Computed values

## Cs$_2$Ag$_2$I$_3$Cl$_3$ (space group Fmm2, orthorhombic)
DFT (LDA) results
remark: doubtful: it includes the strain energy of another functional's geometry
formation energy from the elements: -1.1 eV/atom